Simulation summary

## BaFeF<sub>4</sub> (1 1 0) (No. 36), F termination above Ba, from the bulk band edges
r²SCAN+U results
EA: 0.38 eV